We ran HSE06 hybrid DFT on Al3CuTi (I4mm) and found that its elastic stiffness coefficient c44 is 88.95 GPa, its ν_VRH is 0.310, its longitudinal sound velocity vl (polycrystalline) is 6.388 km s⁻¹, its S-wave velocity of the polycrystalline material is 3.354 km s⁻¹ and its Debye temperature (elastic) is 453.0 K.
When ordered Cd0.5Zn0.5Se0.25S0.75 (C2) is calculated with DFT (PBEsol), the direction-averaged hole mass mh (harmonic mean) is 0.290 m_0, the isotropic shear modulus μ (Hill approximation) is 23.78 GPa, the Young's modulus E in the Hill approximation is 63.75 GPa, the ν_VRH is 0.340 and the longitudinal sound velocity vl (polycrystalline) is 4.482 km s⁻¹.
When InNbO3 (P4mm) is calculated with MACE-MPA-0 (machine-learned potential) (remark: doubtful: it relaxed to a cell whose proportions differ from the given one's by over 8%), the cell volume per atom is 16.1 Å³ per atom.
We ran HSE06 hybrid DFT on Ra2SeF2 (I4/mmm) and found that its computed band gap Eg is 3.62 eV.